Calculated properties

We ran G₀W₀@HSE06 (with r2SCAN's spin-orbit coupling added) on Bi6MoO12 (#148) (start: HSE06) and found that its spin-orbit-corrected minimum direct gap from HSE06-based G₀W₀ is 3.24 eV and its excess of the smallest direct quasiparticle bandgap over the fundamental one in one-shot GW from HSE06, with spin–orbit interaction is 0.38 eV. We ran revTPSS on Heusler Fe2MnAl and found that its formation energy per atom is -0.20 eV/atom. We ran evGW0 on C6O3N6 (#176) and found that its theoretical bandgap is 5.44 eV. We ran DFT-r2SCAN on Ti3WC4 (#139) and found that its D_calc is 7.71 g/cm3, its formation energy ΔEcp relative to the most competing phases is 15 meV per atom, its E_coh per atom is 7.35 eV/atom and its electronic DOS g(EF) is 0.27 per eV per atom. When HfMnIr2 (P4/mmm) is calculated with DFT-r2SCAN, the V/N is 15.6 Å³/atom. When ScNbNi2Sn2 (#122) is calculated with DD-RSH-CAM with spin-orbit coupling, the theoretical bandgap is 0.40 eV. When CdSb2 (#98) is calculated with r2SCAN+rVV10, the magnetic moment per atom is 0.00 μB/atom. We ran DFT-r2SCAN on Th4GeSb3 (#13) and found that its V/N is 31.4 Å³/atom. When InP3O9 (indium metaphosphate) (#9) is calculated with HSE06 with spin-orbit coupling where it matters, over all directions, the me* is 0.60 m_0. When Zn8Al15VO32 (R-3m) is calculated with r2SCANh, the formation energy per atom is -2.90 eV/atom. When interstitial Zn in Fe2Pt (I41/amd) is calculated with DFT-r2SCAN, the single-Zn insertion potential is -1.12 V, the relaxation volume of one Zn interstitial is 13.0 Å^3 and the net cell magnetic moment change ΔM for one added Zn atom is -1.15 μ_B. We ran r2SCAN+rVV10 on the (111) surface plane of PdTe (palladium monotelluride) (#84) and found that its specific surface energy is 0.74 J m⁻². We ran DFT-r2SCAN on the (01-12) surface plane of Sr9Sn3O2 (#164) and found that its specific surface energy is 0.56 J m⁻². When Y2Cu2O5 (#33) is calculated with r2SCAN+U, the D_calc is 5.42 g/cm3 and the formation energy ΔEcp relative to the most competing phases is 20 meV per atom. When an antimony-for-tin substitution (Sb(Sn)) in Sn3GeO8 (#71) is calculated with a hydrogen-like model (on r2SCAN's band mass) (remark: a hydrogen-like estimate), the donor energy level below the bottom of the conduction band is 0.02 eV and the energy separation between the deepest defect level and the nearest band edge is 0.02 eV. When Ba2SiSe4 (#11) is calculated with the study of doping limits (r2SCAN+rVV10, against HSE06's band edges), the n-type Fermi-level pinning position below the conduction band edge is 0.88 eV.